zincblende zinc(II) sulfide, point defect Al_Zn, lowest formation energy configuration for each q
functional: HSE06
remark: not checked against measurements
relaxation volume at charge +1, Fermi level at the top of the valence band: 2.1 Å3
ΔV_rel (q = +1, EF = EC): 12.2 Å3
dE_f/dε_∥ ((001) biaxial strain, tension positive, charge state +1, EF = E_VBM): -8 meV/%
strain derivative of the defect formation energy under uniaxial tension along [110], charge state +1, Fermi level at the VBM: -4 meV/%

amorphous-phase InGaZnO4, Ga atom (bonded to 4 O; 2.27 Å from the defect) at interstitial H (charge -1; as a hydroxyl; nearest metals Ga at 2.3 Å, Ga at 2.4 Å, Ga at 2.7 Å, Zn at 2.7 Å and Zn at 2.7 Å)
functional: r2SCAN
remark: such values missed their lab check; a learned potential made the glass; the structure isn't a minimum in HSE06; it may ionize in a larger cell; metals trap two of the electrons, and in HSE06 such forms are almost never as stable as charge +1; includes a lasting rearrangement of the glass
gallium-71 quadrupolar coupling C_Q: -10.8 MHz
quadrupole asymmetry parameter η: 0.60

gas-phase dipolar dissociation e⁻ + Ir(SiH3)(CO)4 → Ir(SiH3)(CO)3⁻ + CO⁺ + e⁻
functional: PBE0-D3(BJ)//ωB97X-D3(BJ)
remark: not checked against measurements
thermochemical threshold at 0 K: 13.25 eV

dissociative electron ionisation of an isolated LaCl3(NH3) molecule into LaCl2(NH3)⁺, atomic chlorine and 2 outgoing electrons
functional: B2GP-PLYP-D3(BJ)//ωB97X-D3(BJ)
remark: not checked against measurements
thermochemical threshold at 0 K: 10.78 eV

O vacancy plus 2 F near the a-SiO2/a-InGaZnO4 heterointerface, model 2, 1.2 Å into the a-InGaZnO4 from interface 1
functional: HSE06
remark: one site in one model; shallow levels aren't counted
charge state stable throughout the band gap of amorphous InGaZnO4: 0.00 e

corundum (aluminium oxide), H_i-C_Al complex, q = +1, S = 1/2, approximately C1 symmetry
functional: DD-PBE0 on HSE06 geometries
remark: this charge is never the stable one
summed spin population Σρ(Al): 0.04 electrons
summed spin population Σρ(C): 0.68 electrons
summed spin population Σρ(H): 0.01 electrons
summed spin population Σρ(O): 0.27 electrons

clean Cu(100), (dimethylamino)trimethylsilane adsorbed, 1.01 nm² surface unit cell
functional: transition-state theory on r2SCAN+rVV10
kB T² d ln k_des/dT for molecular desorption at 250 °C: 1.02 eV
log₁₀ of the Arrhenius prefactor for desorption of the intact molecule, in s⁻¹, at 250 °C: 17.9
log10 of the molecular desorption rate constant in s⁻¹ at 150 °C: 5.8
log10 of the molecular desorption rate constant in s⁻¹ at 250 °C: 8.1
log10 of the molecular desorption rate constant in s⁻¹ at 350 °C: 9.7
log10 of the molecular desorption rate constant in s⁻¹ at 450 °C: 10.8

Rh (space group Fm-3m), free-standing 0.66 nm thick (111) film, 3 atomic layers, with 8 H atoms/nm² adsorbed in an ordered layer on the top face, 300 K, current along [10-1]
functional: r2SCAN
remark: not checked against measurements; magnetic here, unlike the bulk, perhaps spuriously; functionals differ widely on its moments
ballistic Landauer conductance per width: 13.8 G₀/nm
area-normalized ballistic conductance: 1.62 ×10¹⁵ S/m²
ballistic conductance per unit area relative to bulk: 0.700
relative conductivity σ/σ_bulk (constant-τ approximation, same τ for both): 0.500
percentage of ballistic conductance carried by majority-spin electrons: 44 %
ballistic conductance relative to the clean film along the same crystal direction: 0.779

O2* dissociation to 2 O* on Ru(0001) pre-covered with 11.8 O atoms/nm², 1.02 nm² surface supercell
functional: harmonic transition-state theory on r2SCAN+rVV10//rev-vdW-DF2
remark: the same calculation in rev-vdW-DF2 missed its lab check on clean surfaces' barriers
log10(k1/s⁻¹), forward step, T = 200 °C: 10.6
log10(k1/s⁻¹), forward step, T = 300 °C: 11.0
log10(k1/s⁻¹), forward step, T = 400 °C: 11.3
log10 of the reverse reaction rate per site in s⁻¹ at unit coverages and 300 °C: -13.5

the gas-phase ion-pair formation e⁻ + GaMe(O2CH) → GaMe⁺ + O2CH⁻ + e⁻
functional: CCSD(T)//ωB97X-D3(BJ)
remark: not checked against measurements
thermochemical threshold at 0 K: 7.57 eV

clean Co(0001), reaction [C2H3O2]* + MoO2Cl2 → Cl* + [C2H3O2]MoO2Cl* at a full inhibitor layer of acetic acid (bound by AcOH → C2H3O2* + ½ H2; 6.8 per nm²), surface cell area 1.47 nm², p = 10 Pa
functional: transition-state theory on optB88-vdW//r2SCAN+rVV10
remark: not checked against measurements; no saddle was found; the adsorbed precursor is ionized, so this holds only at about one per cell; the product can fall back, so it assumes a further step that takes 1 s; the products lie above the transition state; with estimated vibrations
log10(net TOF / s⁻¹) at 250 °C, without competing reactions: -11.2
log10(net TOF / s⁻¹) at 400 °C, without competing reactions: -11.7
log10(net TOF / s⁻¹) at 550 °C, without competing reactions: -12.0

clean W(110), (cyclopentadienyl)tris(dimethylamido)hafnium adsorbed on a full inhibitor layer of (dimethylamino)trimethylsilane (bound by SiMe3(NMe2) → SiC5H14N* + ½ H2; 2.0 per nm²), less one molecule per cell,, 1.48 nm² surface unit cell
functional: transition-state theory on rev-vdW-DF2//r2SCAN+rVV10
remark: not checked against measurements; with estimated vibrations
kB T² d ln k_des/dT for molecular desorption at 250 °C: 1.93 eV
log10 of the molecular desorption rate constant in s⁻¹ at 150 °C: 1.0
log10 of the molecular desorption rate constant in s⁻¹ at 250 °C: 5.4
log10 of the molecular desorption rate constant in s⁻¹ at 350 °C: 8.4

orthorhombic Hf0.5Zr0.5O2 between W(001) electrodes, O atom (bonded to 1 W at 1.96 Å and 2 Zr at 2.07 to 2.14 Å; 1.9 Å into the orthorhombic Hf0.5Zr0.5O2 from the electrode's outer plane that the polarization points away from) in a stack
functional: r2SCAN ΔSCF
remark: atoms' shifts narrowly missed their lab check; one small model of the interface; the oxide's binding energies are probably too high
O 1s BE (vs. EF, calibrated to one measured line): 530.69 eV

perovskite SrTiO3 with 3 Ba for Sr in 4 formula units, lowest arrangement found, (001) film at +1% biaxial strain, space group Pmm2, pseudocubic axes a ≤ b
functional: r2SCAN+rVV10
remark: this method missed its lab check; for one orientation of the dopants; the cell is polar, so this may be a frozen ferroelectric's response; r2SCAN+rVV10 missed a lab check of how strain shifts anatase's soft mode; omits the quantum motion that keeps real SrTiO3 non-polar
ω_soft (E ∥ a): 164 1/cm
soft-mode frequency along the b axis: 164 1/cm
soft-mode frequency ωs in the c direction: 76 1/cm
a-axis soft-mode contribution normalized to the a-axis ionic dielectric constant: 0.16
fractional soft-mode contribution to ε_ion along b: 0.16
fractional soft-mode contribution to ε_ion along c: 0.97

rutile GeO2 (space group P42/mnm), vacancy of Ge next to interstitial H, charge -2, spin 1/2, about Cs symmetry, nucleus: H with 1 O at 0.98 Å, part of the defect, 2.95 Å from the atom with the most spin
functional: HSE06
eigenvalue of A(¹H) closest to zero: -2.12 MHz
intermediate-magnitude principal value of the ¹H hyperfine tensor: -2.79 MHz
largest-magnitude principal value of the ¹H hyperfine tensor: 4.98 MHz

gas-phase reaction Sr(iPr-amd)2 + H2O → Sr(OH)(iPr-amd) + HiPr-amd, iPr-amd: N,N'-diisopropylacetamidinato
functional: transition-state theory on r2SCAN-D4//PBE0-D3(BJ)
remark: not checked against measurements; the saddle lies below the separated products; the reactants first form a complex; the barrier from the reactants' complex may be much higher
decadic logarithm of the rate per molecule (s⁻¹) at T = 200 °C with 100 Pa of the co-reactant: 6.2
decadic logarithm of the rate per molecule (s⁻¹) at T = 300 °C with 100 Pa of the co-reactant: 6.8

FE ZrO2(111) (Pca2_1) between (111)-oriented molybdenum plates with no voltage across them, 6 cation layers thick, bcc Mo strained to match the film, single domain with abrupt interfaces, polarization relative to cubic fluorite
functional: PBEsol with a finer k-mesh on r2SCAN+rVV10 geometries
remark: the same calculation in r2SCAN+rVV10 missed its lab check; the electrode is strained by up to 6.8%; includes any change in the interface's bonding
electron barrier change ΔΦn upon polarization switching (away from the electrode minus toward it): -0.27 eV

rocksalt magnesia, point defect B_O
functional: DD-RSH-CAM
remark: the host's gap may be too wide
trap level Et − Ev (−/2−): 7.22 eV
trap depth Ec − Et (−/2−): 1.31 eV
trap level Et − Ev (2−/3−): 8.07 eV
trap depth Ec − Et (2−/3−): 0.45 eV

amorphous In-Ga-Zn oxide (In:Ga:Zn = 4:2:3), O atom (of a hydroxyl; neighbours In at 2.17 Å (which has 5 O), In at 2.32 Å (6 O), In at 2.34 Å (6 O); H at 0.974 Å; 0.97 Å from the defect) at interstitial H (charge +1; as a hydroxyl; nearest metals Zn at 2.4 Å, In at 2.4 Å, In at 2.7 Å, In at 2.8 Å and In at 3.0 Å)
functional: HSE06 ΔSCF on r2SCAN geometries
remark: a learned potential made the glass; without the cell's charged background, about 0.2 eV higher per unit of positive charge
O 1s core-level shift (CLS) from the mean O binding energy in the pristine film: 1.16 eV

substitutional Br at a top-layer Al site of the Al/Ni-terminated NiAl(110) surface, bromine relaxes away from the ideal site
functional: r2SCAN+rVV10 on rescaled rev-vdW-DF2 geometries
remark: the same calculation in rev-vdW-DF2 missed its lab check on pure metals; metastable, as the impurity lies lower away from the site
substitutional formation energy E_f (μ_Br from gaseous HBr minus 1/2 H2, μ_Al from bulk solid Al): 0.98 eV
segregation energy relative to the equivalent site 4.2 Å below the surface (negative if this site is favored): -3.98 eV

a-In-Ga-O (cation ratio In:Ga = 1:5), O atom (of those within 4 Å) whose 1s level changes most at an O vacancy holding one H (charge -1; with two electrons trapped on metals)
functional: r2SCAN ΔSCF
remark: not checked against measurements; a learned potential made the glass; some sites include a lasting rearrangement of the glass; most sites are probably less stable than at charge +1
1σ spread of the O 1s core-level binding-energy shift over 6 sites: 0.47 eV

amorphous SiO2 with a surface OH density of 4.1 nm⁻², reaction O-H* + SiH2(NHtBu)2 → O-SiH(NHtBu)2* + H2 (first ligand exchange), 1.45 nm² surface cell
functional: r2SCAN+rVV10
remark: one patch of a glass that a learned potential made
slab HOMO energy vs. vacuum after reaction (any gas-phase product removed): -5.99 eV
E_LUMO of the reacted slab vs. vacuum (any gas-phase product removed): -1.63 eV
net change over the step in the simulation cell's out-of-plane dipole (positive outwards, initial surface to final surface, any gas-phase product removed): 0.22 e Å

O vacancy close to the interface between SiO2 and the underlying Si3N4, 1.5 Å deep in the a-SiO2 layer measured from interface 1, bonded to 2 Si
functional: HSE06
remark: one site in one model
total spin magnetisation in charge state 0: 0.00 μ_B
minimum Si–Si distance across the vacancy (q = 0): 2.90 Å

Cd + I system (two neutral atoms in free space), lowest-lying state found, rV(r)/(Z_1Z_2) in atomic units
functional: scalar-relativistic r2SCAN
remark: not checked against measurements
Coulomb screening function at an internuclear distance of 0.8 Å: 0.0158
Coulomb screening function at an internuclear distance of 0.9 Å: 0.0113
Coulomb screening function at an internuclear distance of 1 Å: 0.00800
Coulomb screening function at an internuclear distance of 1.1 Å: 0.00560
Coulomb screening function at an internuclear distance of 1.2 Å: 0.00393
Coulomb screening function at an internuclear distance of 1.3 Å: 0.00277

amorphous 1:3:6 indium-gallium-zinc oxide, O atom (neighbours Ga at 1.86 Å (which has 4 O), Ga at 1.98 Å (4 O), Zn at 2.06 Å (4 O), Zn at 2.08 Å (4 O); 3.01 Å from the defect) at an O vacancy (charge 0; the missing O was bonded to 2 Ga and 1 Zn; nearest metals Ga at 1.3 Å, Ga at 1.7 Å, Zn at 2.3 Å, Ga at 3.1 Å and Zn at 3.1 Å)
functional: LAK ΔSCF on r2SCAN geometries
remark: not checked against measurements; a learned potential made the glass
O 1s core-level shift (CLS) from the mean O binding energy in the pristine film: 1.29 eV

clean Si(111) 2×2 surface with Si adatoms, reaction SiH2Cl2(g) → SiHCl2* + H* (dissociative adsorption; SiHCl2 goes to the Si adatom and H to the Si rest atom) at an adatom and the nearest rest atom (bare Si and bare Si), surface cell area 1.54 nm²
functional: transition-state theory on rev-vdW-DF2//r2SCAN+rVV10
remark: r2SCAN+rVV10 missed its lab check on barriers
log10 of the reaction rate per free site in s⁻¹ from the gas at 1 Torr and 400 °C: 0.2
log10 of the reaction rate per free site in s⁻¹ from the gas at 1 Torr and 600 °C: 0.7
log10 of the reaction rate per free site in s⁻¹ from the gas at 1 Torr and 800 °C: 1.0
log10 of the reaction rate per free site in s⁻¹ from the gas at 1 Torr and 1000 °C: 1.3
log10 of the rate constant in s⁻¹ from the adsorbed state at 400 °C: 8.3
log10 of the rate constant in s⁻¹ from the adsorbed state at 600 °C: 9.2

cubic aluminum (space group Fm-3m), H_i at the 1/2⟨110⟩ 60° dislocation, b = 1/2⟨110⟩, line direction ⟨110⟩, slip plane (111), defect spacing of 8.5 Å along the line
functional: r2SCAN on PBEsol geometries
remark: this method missed its lab check
segregation energy to the dislocation, sign chosen so that positive means attraction: 0.21 eV

aqueous conversion of [Ce(H2O)8]³⁺ (square antiprismatic, doublet) to [Ce(H2O)7]³⁺ (capped octahedral, doublet), mass-balanced with liquid-phase water
functional: LC-ωPBE-D3(BJ)/SMD//B3LYP-D4 with no outer waters
remark: not checked against measurements
ΔG°(25 °C): 4.2 kJ mol⁻¹

substitutional Cl at the O site in a-InGaZnO with In:Ga:Zn = 2:1:2, O site originally coordinated by Zn (1.98 Å) and two In (2.08, 2.09 Å), EF at the CBM, referenced to ½Cl2 and ½O2
functional: DD-PBE0
remark: a learned potential made the glass; not checked against measurements; one site in one model; the ion has left its site, so it's more like an interstitial near a neutral vacancy
energy required to form the defect in charge state -1: 1.78 eV

CHCHCHCHC_ads on molybdenum (321)
functional: rev-vdW-DF2
nearest surface Mo distance from adsorbate C: 2.06 Å
nearest surface Mo distance from adsorbate H: 1.96 Å
longest C–C bond in the adsorbed species: 1.47 Å
r_max(C–H), adsorbate-internal bonds: 1.17 Å

CuSe2 (space group Pa-3), r2SCAN structure
functional: r2SCAN + spin-orbit coupling
ρ₀λ figure of merit in the constant-mean-free-path approximation: 15.4 ×10⁻¹⁶ Ω m²

the gas-phase oxidative addition Rh(C2H4)Cp + HI → RhH(C2H4)CpI
functional: PW6B95-D3(BJ)//ωB97X-D3(BJ)
remark: the same calculation in ωB97M-V missed its lab check on transition metals' reaction enthalpies
enthalpy of reaction at 298 K: -171.0 kJ mol⁻¹